{"formula": "intermediate in the aqueous oxidation of the Si-Ge bond of SiH2(OH)-GeH3 (a cluster model of SiGe) by H2O2 with NH3", "case": "3 further explicit waters, etchant at 1 mol/L, its parts already together, multistep oxidation; at this point: adduct", "xc": "ωB97M-V/SMD//B3LYP-D4", "Wiberg bond index of the Si–Ge bond to the leaving group": 0.89, "IAO partial charge of the central Si [e]": 0.91, "q_IAO(leaving Ge) [e]": 0.11}
{"formula": "second saddle point on the aqueous HO₂⁻ oxidation pathway of the Si-Ge bond of SiH₂(GeH₃)-GeH₃, a cluster model of SiGe", "case": "6 further explicit waters, etchant at 1 mol/L, multistep oxidation; at this point: Ge-O forms, Si-Ge breaks, O-O breaks and H transfer", "xc": "ωB97M-V/SMD//B3LYP-D4", "Wiberg bond index of the Si–Ge bond to the leaving group": 0.54, "IAO partial charge of the central Si [e]": 0.67, "q_IAO(leaving Ge) [e]": 0.04}
{"formula": "intermediate 1 in the scission of the Si-Ge bond of SiGe (cluster model Si(OH)₂F-GeH₃) by HF in an aqueous medium", "case": "3 further explicit waters, etchant at 1 mol/L, associative path; at this point: adduct", "xc": "ωB97M-V/SMD//B3LYP-D4", "Wiberg bond index of the Si–Ge bond to the leaving group": 0.87, "IAO partial charge of the central Si [e]": 1.62, "q_IAO(leaving Ge) [e]": 0.12}
{"formula": "the first intermediate in the aqueous cleavage of the Si-Ge bond of Si(GeH3)2(OH)-GeH3 (a cluster model of SiGe) by NH2O⁻", "case": "3 further explicit waters, etchant at 1 mol/L, associative path; at this point: adduct", "xc": "ωB97M-V/SMD//B3LYP-D4", "Wiberg bond index of the Si–Ge bond to the leaving group": 0.67, "IAO partial charge of the central Si [e]": 0.87, "q_IAO(leaving Ge) [e]": -0.06}
{"formula": "the transition state in the aqueous oxidation of the Si-Ge bond of SiH2(GeH3)-GeH3 (a cluster model of SiGe) by HOCl", "case": "3 further explicit waters, etchant at 1 mol/L, one-step oxidation; at this point: Si-O forms, Ge-O forms, Si-Ge breaks, O-Cl breaks and H transfer", "xc": "ωB97M-V/SMD//B3LYP-D4", "Wiberg bond index of the Si–Ge bond to the leaving group": 0.77, "IAO partial charge of the central Si [e]": 0.52, "q_IAO(leaving Ge) [e]": 0.18, "Si-O Wiberg bond order (forming bond)": 0.40}
{"formula": "first transition state in the aqueous cleavage of the Si-Ge bond of SiH-Ge at a corner of a ten-atom cage cut from silicon and capped with H, as on a (111) face, with Si elsewhere (a cluster model of SiGe) by F⁻", "case": "3 further explicit waters, etchant at 1 mol/L, associative path; at this point: Si-F forms", "xc": "ωB97M-V/SMD//B3LYP-D4", "Wiberg bond index of the Si–Ge bond to the leaving group": 0.85, "IAO partial charge of the central Si [e]": 0.27, "q_IAO(leaving Ge) [e]": -0.03, "Si-F Wiberg bond order (forming bond)": 0.14}
{"formula": "the second intermediate in the aqueous cleavage of the Si-Ge bond of SiH2(GeH3)-GeH3 (a cluster model of SiGe) by HF", "case": "4 further explicit waters, etchant at 1 mol/L, associative path; at this point: with the bond broken and a new group on the center", "xc": "ωB97M-V/SMD//B3LYP-D4", "remark": "a structure keeps a stray imaginary mode", "Wiberg bond index of the Si–Ge bond to the leaving group": 0.06, "IAO partial charge of the central Si [e]": 0.88, "q_IAO(leaving Ge) [e]": -0.29, "Wiberg bond index (WBI) for the new Si-F bond": 0.55}
{"formula": "first intermediate in the aqueous cleavage of the Si-Ge bond of SiH-Ge at a corner of a ten-atom cage cut from silicon and capped with H, as on a (111) face, with Si elsewhere (a cluster model of SiGe) by HF2⁻", "case": "3 further explicit waters, etchant at 1 mol/L, associative path; at this point: adduct", "xc": "ωB97M-V/SMD//B3LYP-D4", "Wiberg bond index of the Si–Ge bond to the leaving group": 0.75, "IAO partial charge of the central Si [e]": 0.38, "q_IAO(leaving Ge) [e]": -0.09, "Wiberg bond index (WBI) for the new Si-F bond": 0.25}